PBE+D3(BJ) gives Li3GaAlInO6 in Cm an energy of mixing from Li3GaAl2O6 and Li3GaIn2O6 in the C2/m structure of 22.37 meV/atom.
PBEsol predicts that the (001) surface of MgSiO3 in C2/m (5.5 Å film) has an electron affinity of 3.59 eV.
optB86b-vdW gives ordered Li2Si0.5Ge0.5O3 in Cm an electron effective mass of 0.58 electron masses.
LDA gives ordered MgSn0.5Si0.5N2 in I-4 a lattice constant a of 4.670 Å and a lattice constant c of 8.758 Å.
PBE predicts that the neutral N_i defect in Zr2CN in P4/mmm (32-atom cell, from the pure elements) has a formation energy of 2.89 eV.
PBEsol gives a sheet of FePTe3 in C2/m (1 layer) (remark: doubtful: the average over energy may be far from the value at the Fermi level itself, and can even change the other way) a density of states within about 0.2 eV of the Fermi level of 0.504 states/eV per atom.
PET-OMat-S (machine-learned potential) predicts that MnFe3Co4B4 in Amm2 has a bulk modulus of 208 GPa.
LDA gives RuNiAl2 (110) in P4/mmm (8.4 Å film) a density of states within about 0.2 eV of the Fermi level of 0.539 states/eV per atom.
PBEsol predicts that the neutral V_Zn defect in ordered Cd0.5Zn0.5O in Pmn21 (32-atom cell) has a mean outward shift of the defect site's first shell of neighbours of 0.237 Å and a largest shift of a host atom of 0.316 Å.
PBEsol gives the (100) surface of RuAl2 in I4/mmm (15.6 Å film) a work function of 4.37 eV.
LDA predicts that a thin (010)-oriented layer of CaF2 (about 8 Å thick) has an electron affinity of 2.84 eV.
PBEsol gives ordered Si1.5Ge0.5C (100) in I-4m2 (9.7 Å film) a surface energy of 1.18 J/m².
PBEsol predicts that ordered Mg0.5Zn0.5O (11-20) in R-3m (6.1 Å film) (remark: doubtful: it includes the strain energy of another functional's geometry) has a surface energy of 2.11 J/m².
PBEsol+D3(BJ) gives a two-dimensional structure of LiBiCl2Br2 in Cmmm (5 layers) an ionization energy of 6.77 eV.
r2SCAN predicts that the neutral V_O defect (site 2 of 8) in ordered Sn0.25Si0.5Ge0.25O2 in P1 (24-atom cell) has a calculated widest gap near the Fermi level of 4.182 eV and a calculated gap between filled and empty levels of 4.182 eV.
PBE predicts that the (010) surface of CuInSSe in Cc (8.1 Å film) has an ionization energy of 5.06 eV.
PBEsol gives the (11-20) surface of InGaP2 in P3m1 (6.0 Å film) a surface energy of 0.68 J/m².
rev-vdW-DF2 gives orthorhombic PtSi (001) in Pnma (14.8 Å film) (remark: doubtful: it includes the strain energy of another functional's geometry) a surface energy of 1.78 J/m².
PBE+D3(BJ) predicts that In2AlPAs2 (010) in Cm (8.4 Å film) has an ionization energy of 5.20 eV.
r2SCAN+rVV10 predicts that CaBi2 (001) in Cmcm (6.8 Å film) (remark: doubtful: it includes the strain energy of another functional's geometry) has a surface energy of 0.79 J/m².
rev-vdW-DF2 gives the As_Se defect (next to 3 Ti) in ordered Ti0.5Hf0.5Se2 in P-3m1 (25% As) a density of states within about 0.4 eV of the Fermi level of 0.411 states/eV per atom.
PBEsol gives ordered GaP0.25Sb0.75 in Amm2 a lattice constant a of 4.207 Å, a lattice constant b of 8.422 Å and a lattice constant c of 11.89 Å.
MACE-MPA-0 (machine-learned potential) predicts that InCu3O2 in P2 has a volume of 15.5 Å³ per atom.
HSEsol predicts that a (0001)-oriented surface of low quartz (SiO2) (9.2 Å film) has a calculated band gap of 5.18 eV. Experiment gives bulk SiO2 (α-quartz, P3121) a band gap of 8.9 eV.